compound & symmetry & functional & volume per atom [Å3/atom] \\
\hline
AgCsTe & P4/nmm & r2SCAN & 36.0 \\